## gaseous TiClBr, name: bromochlorotitanium
CCSD(T)//ωB97X-D3(BJ) results
remark: not checked against measurements; this method's vertical and adiabatic electronic energies are in an impossible order, so at least one is poor
vertical first electron affinity: 1.37 eV